MACE-MPA-0 (machine-learned potential) predicts that Mg4PbP2Bi2 (space group P4/mmm) (remark: without LO-TO splitting) has a maximum zone-center phonon frequency (no LO-TO splitting) of 359 1/cm.

LDA gives cassiterite (SnO2) (-1.5% [001] uniaxial strain) (remark: without LO-TO splitting) a maximum zone-center phonon frequency (no LO-TO splitting) of 748 1/cm. Experiment gives unstrained SnO2 (rutile, P42/mnm) a highest zone-centre phonon of 777 cm⁻¹ (single crystal, B2g mode).